1. Ba1 Ru21 (P6̄2m): r2SCAN meta-GGA E_form 0.14 eV/atom
2. PbLa2Sb2Te3 (P4/nmm), (001) surface: r²SCAN+rVV10 workfunction 4.84 eV
3. Ca5 Ge3 Y1 (Pnma): r2SCAN meta-GGA bulk modulus 41 GPa
4. Cu1 Ge6 Mn4 Ni6 (Im3̄m): r2SCAN meta-GGA total magnetic moment per atom 0.00 μ_B/atom